Calculated properties

We ran HSE06+SOC on antiperovskite Sr3SnO (Pm-3m) and found that its undoped conductivity over relaxation time (300 K) is 0.90 ×10¹⁸ per Ω m s, its undoped conductivity over relaxation time (600 K) is 2.2 ×10¹⁸ per Ω m s and its undoped conductivity over relaxation time (900 K) is 4.0 ×10¹⁸ per Ω m s.

When ScMo2O7F (P2/c) is calculated with DFT-r2SCAN, the rms displacement along one axis at 0 K (Sc) is 0.041 Å, the rms displacement along one axis at 0 K (Mo) is 0.032 Å, the rms displacement along one axis at 0 K (O) is 0.059 Å and the rms displacement along one axis at 0 K (F) is 0.068 Å.

When AgP₂O₆ (Cmcm, #63) is calculated with DFT-r2SCAN, the vibrational free energy (50 K) is 93 meV/atom, the vibrational free energy (100 K) is 91 meV/atom, the vibrational free energy (200 K) is 83 meV/atom, the vibrational free energy (298 K) is 68 meV/atom, the vibrational free energy (600 K) is -8 meV/atom and the vibrational free energy (1000 K) is -159 meV/atom.

When SrRu₂P₂ (I4/mmm, #139) is calculated with DFT-r2SCAN, the rms displacement along one axis at 298 K (Sr) is 0.096 Å, the rms displacement along one axis at 298 K (Ru) is 0.070 Å and the rms displacement along one axis at 298 K (P) is 0.076 Å.